Q: What does LAK give for a neutral Al vacancy (site 2 of 3) in In3Al3N4P2 (P1) (24-atom cell, from the pure elements) (remark: doubtful: it includes the strain energy of another functional's geometry)?
A: The E_form is 3.21 eV.

Task: estimate the r²SCAN result for tetragonal TaPd2Zn (110) (P4/mmm, no. 123) (4.0 Å film).
Answer: D(E) averaged from about 0.2 eV below to about 0.2 eV above EF 0.750 states/eV per atom

Q: What does HSE06 give for orthorhombic Cd4HgS4Te (100) (Imm2, no. 44) (8.5 Å film)?
A: The average distance from each atom to its closest neighbor is 2.524 Å, the film thickness t from the outermost nuclear positions is 7.020 Å and the shortest interatomic distance is 2.478 Å.

Q: What does HSE06 give for MgY4Zn2Al (R-3m) (remark: doubtful: it includes the strain energy of another functional's geometry)?
A: The ΔEf is -0.35 eV per atom.

Task: estimate the rVV10 result for Ca2PbBr6 (C2/m).
Answer: atomic volume 33.5 Å^3/atom

Task: estimate the r2SCAN+SOC result for MgHf2C (R3m).
Answer: D(E) averaged from about 0.2 eV below to about 0.2 eV above EF 0.579 states/eV per atom and mean Fermi velocity ⟨vF⟩ 3.656 10⁵ m/s

Task: estimate the HSE06 result for tetragonal TaCoNi2 (100) (I-4m2, no. 119) (3.6 Å film).
Answer: calculated energy band gap 0.00 eV

Task: estimate the PBEsol result for a bismuth dopant on a tellurium site (Bi_Te) (next to 1 Cd and 3 Zn) in rhombohedral MgCdZn2Te4 (R3m, no. 160) (1 in 16) (remark: doubtful: the moment doesn't fit the electron count, so bands are partly filled on this k-mesh).
Answer: total spin moment per cell 0.556 μB and maximum atom-resolved spin moment 0.108 μB

Task: estimate the r²SCAN result for tetragonal CaB2C2 (100) (I4/mcm, no. 140) (10.7 Å film).
Answer: surface energy γ 2.38 J/m2

Q: What does PBEsol give for a germanium dopant on an arsenic site (Ge_As) in orthorhombic In4P3As (I212121, no. 24) (1 in 4)?
A: The substitution energy is 1.25 eV.

Q: What does PET-OMat-S (machine-learned potential) give for cubic Mn2FeAs (110) (F-43m, no. 216) (6.0 Å film)?
A: The surface energy γ is 1.43 J/m2.

Task: estimate the r²SCAN result for a neutral native sulfur interstitial (S_i) in rhombohedral CdZn2S3 (R3m, no. 160) (24-atom cell).
Answer: largest atomic shift in the host crystal 1.072 Å

Q: What does r2SCANh give for rhombohedral Al2InGa3PAs5 (R3, no. 146)?
A: The optical absorption threshold at 10 per micron is 2.888 eV, the reflectance at 589 nm is 29.40 %, the optical constant n at 589 nm is 3.367, the optical constant k at λ = 589 nm is 0.086, the optical constant n at 193 nm is 1.880 and the optical constant k at λ = 193 nm is 3.001.

Task: estimate the PBEsol result for Fr3CuAg2Sb2 (C2/m).
Answer: B0 18 GPa

Q: What does HISS give for the (001) surface of Ca3RhCu (Pmmn) (12.9 Å film)?
A: The work function is 3.14 eV.

Q: What does HSE06 give for monoclinic SnGeO4 (001) (C2/m, no. 12) (22.3 Å film)?
A: The average distance from each atom to its closest neighbor is 1.917 Å, the film thickness t from the outermost nuclear positions is 21.59 Å and the shortest interatomic distance is 1.829 Å.

Q: What does HSE06 give for hexagonal Nb4ZnSnC2 (P-6m2, no. 187)?
A: The D(E) averaged from about 0.2 eV below to about 0.2 eV above EF is 0.422 states/eV per atom.

Q: What does MACE-MPA-0 (machine-learned potential) give for orthorhombic CrZrTaC3 (Imm2, no. 44)?
A: The B0 is 262 GPa.

Q: What does rVV10 give for trigonal In5Ga3Te2Se6 (P3m1, no. 156)?
A: The calculated HOMO-LUMO energy gap ΔEHL is 0.016 eV.

Task: estimate the MS-PBEl result for neutral niobium on the hafnium site (Nb_Hf) in trigonal HfNbMo2N4 (P3m1, no. 156) (32-atom cell).
Answer: D(E) averaged from about 0.4 eV below to about 0.4 eV above EF 0.481 states/eV per atom

Task: estimate the BEEF-vdW result for Sc4Pt3Ga (R-3m).
Answer: D(E) averaged from about 0.4 eV below to about 0.4 eV above EF 0.673 states/eV per atom

Q: What does LDA give for tetragonal YBiO2I2 (P4mm, no. 99) (remark: doubtful: it includes the strain energy of another functional's geometry)?
A: The ΔEf is -2.25 eV per atom.

Q: What does BEEF-vdW give for orthorhombic BaIrIn2 (001) (Cmcm, no. 63) (8.1 Å film)?
A: The D(E) averaged from about 0.2 eV below to about 0.2 eV above EF is 0.688 states/eV per atom.

Q: What does vdW-DF2 give for a neutral tellurium vacancy (V_Te) (site 1 of 3) in orthorhombic Cd6STe5 (C222, no. 21) (24-atom cell, from the pure elements) (remark: doubtful: it includes the strain energy of another functional's geometry)?
A: The E_form is 1.42 eV.